DFT results

[DD-RSH-CAM with spin-orbit coupling] orthorhombic Ga3MgGeN5 (Cmc2_1): offset of the lowest direct gap above the band gap calculated with DD-RSH-CAM = 0.00 eV
[DD-RSH-CAM with spin-orbit coupling] orthorhombic Be2AsN3 (Cmc2_1): offset of the lowest direct gap above the band gap calculated with DD-RSH-CAM = 0.31 eV
[DD-RSH-CAM with spin-orbit coupling] zinc aluminate spinel: offset of the lowest direct gap above the band gap calculated with DD-RSH-CAM = 0.00 eV
[DD-RSH-CAM with spin-orbit coupling] CsTeO2F (P21/c): offset of the lowest direct gap above the band gap calculated with DD-RSH-CAM = 0.10 eV